crystal  system  theory  coherence length without defects in r2SCAN, with any correction for spin-orbit coupling [nm]  spread of the superconducting gap over the Fermi surface in r2SCAN, with any correction for spin-orbit coupling [%]  product of λ and the phonons' mean square energy in r2SCAN, with any correction for spin-orbit coupling [meV²]
C40 tantalum digermanide  spin-orbit: if heavy  Eliashberg theory (on r2SCAN's linear response, with PBEsol's spin-orbit correction)  170  25  192